Q: What does r2SCAN+U give for Cs2InHfV3O12 [P2_13]?
A: The magnetization M is 0.00 μB per atom.

Task: estimate the HSE result for In2S [P-3m1].
Answer: average volume per atom 25.9 Å³/atom

Task: estimate the Boltzmann equation in the hybrid HSE06 result for ordered Cs1.5K0.5HfO3 [Ama2] (temperature: 300).
Answer: average lattice thermal conductivity at 300 K (HSE06) 0.74 W/mK, min. principal κL (300 K, BTE, HSE06) 0.47 W/mK, highest-to-lowest directional ratio of lattice thermal conductivity κl at 300 K obtained by solving the BTE with HSE06 2.61, mean ratio of phonon linewidth to phonon frequency at 300 K from the Boltzmann equation with HSE06 force constants 7.60 % and off-diagonal fraction κOD/κL at 300 K from phonon Boltzmann transport at the HSE06 level 42.00 %

Task: estimate the r²SCAN result for Cr2Mn3As3 [I4/mmm].
Answer: formation energy per atom -0.31 eV per atom